First-principles data

Calculations on CaAg3Au2 [Imm2, no. 44] with r²SCAN yield an Ag–neighbour distance averaged over the 6 closest atoms of 2.913 angstrom.
With r²SCAN, we obtain for MgScCu2Ag2 [Imm2, no. 44] an Ag–neighbour distance averaged over the 6 closest atoms of 2.636 angstrom.